When Sr4MnN4 [P-1] is calculated with DFT-r2SCAN, the first-neighbor distance r(Mn–N) is 1.78 Å and the first-neighbor distance r(Sr–N) is 2.42 Å.

We ran DFT-r2SCAN on HfTaMnFe [F-43m] and found that its first-neighbor distance r(Hf–Fe) is 2.67 Å, its first-neighbor distance r(Hf–Mn) is 2.67 Å and its first-neighbor distance r(Ta–Mn) is 2.67 Å.

When Na2NiAlF7 [Imma] is calculated with r2SCAN+U, the first-neighbor distance r(Al–F) is 1.80 Å, the first-neighbor distance r(Ni–F) is 1.98 Å and the first-neighbor distance r(Na–F) is 2.20 Å.

We ran DFT-r2SCAN on Rh3Sb [P63/mmc] and found that its Rh–Rh nearest-neighbor distance is 2.73 Å and its first-neighbor distance r(Rh–Sb) is 2.77 Å.

We ran r2SCAN+rVV10 on Ba2Ce3Se8 [C2/m] and found that its first-neighbor distance r(Ce–Se) is 2.80 Å and its first-neighbor distance r(Ba–Se) is 3.20 Å.

When K2S [P63/mmc] is calculated with r2SCAN+rVV10, the first-neighbor distance r(K–S) is 3.03 Å and the K–K nearest-neighbor distance is 3.48 Å.

When CuSb2Xe2F16 [P21/c] is calculated with r2SCAN+U+rVV10, the first-neighbor distance r(Cu–F) is 1.87 Å, the first-neighbor distance r(Sb–F) is 1.88 Å and the first-neighbor distance r(Xe–F) is 1.94 Å.

When Cu2GaF6 [Pnnm] is calculated with DFT-r2SCAN, the first-neighbor distance r(Ga–F) is 1.89 Å and the first-neighbor distance r(Cu–F) is 1.98 Å.

When Fe3Ni2Pd [Cmmm] is calculated with DFT-r2SCAN, the Fe–Fe nearest-neighbor distance is 2.48 Å, the first-neighbor distance r(Fe–Ni) is 2.50 Å and the first-neighbor distance r(Fe–Pd) is 2.58 Å.

When Cs2UI4F2 [C2/m] is calculated with r2SCAN+U, the first-neighbor distance r(U–F) is 2.04 Å, the first-neighbor distance r(U–I) is 3.11 Å and the first-neighbor distance r(Cs–I) is 3.93 Å.

When VO2F [P31] is calculated with DFT-r2SCAN, the first-neighbor distance r(V–O) is 1.62 Å and the first-neighbor distance r(V–F) is 1.85 Å.

We ran r2SCAN+U+rVV10 on RbWBr6 [C2/c] and found that its first-neighbor distance r(W–Br) is 2.49 Å and its first-neighbor distance r(Rb–Br) is 3.63 Å.